Simulation summary

| formula | symmetry | functional | shortest P–O bond length [Å] | shortest Sn–O bond length [Å] | shortest Na–O bond length [Å] |
|---|---|---|---|---|---|
| trigonal Na2O8P2Sn | P-3 | r2SCAN | 1.50 | 2.05 | 2.22 |